Calculations on ordered Na0.5Li0.5Se in P-3m1 with HSEsol yield a calculated band-gap energy of 1.18 eV.
Calculations on a 2D form of BiSbSe3 (biaxially strained in plane by +4%) with PBEsol yield a calculated band-gap energy of 0.27 eV.